Simulation summary

PdAuAgIn2 [P3m1] by HSE06 (remark: without LO-TO splitting) -> highest zone-center phonon 186 cm-1
stibnite antimony(III) sulfide [Pnma], uniaxial [001] strain of +1% by PBEsol0 -> calculated band gap 2.61 eV [experimental value: unstrained Sb2S3 (Pnma): band gap = 1.7 eV (0 K)]